Simulation summary

## OsYRa2O6 in No. 225
r2SCAN shifted to the HSE06 gap results
static refractive index n(0): 2.22
high-frequency dielectric constant: 4.94
refractive index at 589 nm: 2.38
threshold energy for direct absorption of 1 per micrometer: 2.73 eV
calculated absorption onset energy minus bandgap: 0.77 eV
threshold energy for direct absorption of 10 per micrometer: 2.83 eV

## NpKRb2Cl6 in No. 14
r2SCAN+rVV10 shifted to the HSE06 gap results
static refractive index n(0): 1.60
high-frequency dielectric constant: 2.56
refractive index at 589 nm: 1.62
long-wavelength birefringence: 0.016
double refraction for 589 nm light: 0.018
constringence: 46

## ZnTlSbCl6 in No. 149
r2SCAN+rVV10 shifted to the HSE06 gap results
static refractive index n(0): 2.02
high-frequency dielectric constant: 4.06
refractive index at 589 nm: 2.10
long-wavelength birefringence: 0.023
double refraction for 589 nm light: 0.022
constringence: 16

## TcRaH9 in No. 194
r2SCAN shifted to the HSE06 gap results
static refractive index n(0): 1.92
high-frequency dielectric constant: 3.68
refractive index at 589 nm: 1.96
long-wavelength birefringence: 0.051
double refraction for 589 nm light: 0.058
constringence: 31